## ordered Sn0.5Si0.5O2 (space group No. 18)
r2SCAN+rVV10 results
remark: doubtful: it includes the strain energy of another functional's geometry
formation energy: -2.32 eV/atom

## WMo2Se6 (tungsten molybdenum selenide) (space group No. 8)
PBE+D3(BJ) results
lattice constant a: 12.81 Å
lattice constant b: 3.282 Å
lattice constant c: 9.879 Å

## Ti3Mo3Co7 intermetallic (space group No. 160)
r2SCAN meta-GGA results
formation energy: -0.04 eV/atom

## cristobalite-type GeO2(001) (space group No. 92), slab thickness = 5.5 Å
HSE06@PBE results
electron affinity: 5.66 eV

## CuBi2LaSe5 (copper bismuth lanthanum selenide) (space group No. 156)
HSEsol results
theoretical widest gap near the Fermi level: 0.578 eV
theoretical gap between filled and empty levels: 0.578 eV

## Sb3GaSe4Te2 (space group No. 8), freestanding sheet, layer count 1
r2SCAN+D3(BJ) results
formation energy: -0.20 eV/atom

## InAlPAs (space group Pmm2)
PET-OMat-S (machine-learned potential) results
volume: 24.8 Å³/atom

## CuPt-ordered GaP0.5As0.5(11-20) (space group No. 160), slab thickness = 6.0 Å
PBE0@PBE results
theoretical smallest direct gap: 1.935 eV
measured: GaP0.5As0.5 (alloy, F-43m): smallest direct gap 2.04 eV (polycrystal, 1e+17 carriers per cm³, 300 K, electroreflectance)

## ZrSi2O6 (space group C222)
DFT (PBEsol) results
volume: 17.1 Å³/atom

## SnPtS2Se2 (space group Pm), sheet, 1 layer
HSE06 hybrid DFT results
theoretical band gap: 1.67 eV

## BiCu intermetallic (space group No. 194), (11-20) face, slab thickness = 8.8 Å
r2SCAN meta-GGA results
work function: 4.22 eV

## PdNiGe2 (palladium nickel germanide) (space group No. 26)
r2SCAN meta-GGA results
lattice constant a: 3.503 Å
lattice constant b: 6.072 Å
lattice constant c: 5.532 Å
density: 8.759 g/cm³
mean distance to the nearest neighbour: 2.396 Å
shortest distance between two atoms: 2.370 Å

## GaAlNP (space group No. 156), As_P center (next to 1 Al and 3 Ga), at a (0001) biaxial strain of -1% (ordered structure's axes), site fraction 1/8
DFT-LDA results
substitution energy: 0.69 eV

## rock salt YN(110) (space group No. 225), slab thickness = 5.1 Å
r2SCAN meta-GGA results
theoretical band gap: 0.00 eV
measured: bulk YN (Fm-3m): band gap 1.5 eV

## Mg5Zn2O7 (magnesium zinc oxide) (space group No. 12), (001) face, slab thickness = 13.2 Å
DFT (PBE) results
ionization energy: 4.46 eV

## PdPtSbSn (space group No. 156)
DFT (PBEsol) results
lattice constant a: 4.108 Å
lattice constant c: 5.499 Å
density: 11.20 g/cm³
mean distance to the nearest neighbour: 2.735 Å
shortest distance between two atoms: 2.731 Å

## ZrN, (10-10) film, about 11 Å thick, with C for the outermost N
DFT (PBEsol) results
mean distance to the nearest neighbour: 2.254 Å
height between the outermost atoms: 9.693 Å
distance from a replaced site to the nearest atom of the rest of the film: 2.202 Å

## In2Ga2AlP5 (space group R3m), (11-20) surface, 4.0 Å film
r2SCAN meta-GGA results
remark: doubtful: it includes the strain energy of another functional's geometry
surface energy: 0.63 J/m2

## FeSc2S4 (iron scandium sulfide) (space group No. 227)
MS2 results
remark: doubtful
density of states within about 0.4 eV of the Fermi level: 0.389 states/eV per atom
spin polarisation near the Fermi level: -98.07 %

## fcc Pt(001), slab thickness = 6.0 Å
rVV10 results
density of states within about 0.2 eV of the Fermi level: 1.895 states/eV per atom

## AlTaO4 (space group C2/m), (100) surface, 5.8 Å film
DFT (PBEsol) results
mean distance to the nearest neighbour: 1.841 Å
distance between the film's outermost nuclei: 4.078 Å
shortest distance between two atoms: 1.790 Å

## Sb2OTe2 (space group No. 12), neutral Sb_Te center (site 2 of 2), vs. pure elements, 30 atoms/cell
PBE+D3 results
formation energy: 0.86 eV

## beta-AlH3, neutral Vac_H center, Al-rich limit, 64-atom supercell
DFT (PBEsol) results
remark: doubtful: it includes the strain energy of another functional's geometry
formation energy: 1.31 eV

## ordered W0.5Mo0.5N (space group No. 156), neutral Vac_Mo center, calculated in a cell of 36 atoms
DFT (PBEsol) results
density of states within about 0.4 eV of the Fermi level: 0.540 states/eV per atom